Calculated properties

Q: What does DFT (r2SCAN) give for DyNiGa4 in Cmcm, orthorhombic?
A: The states at the Fermi level is 0.30 per eV per atom.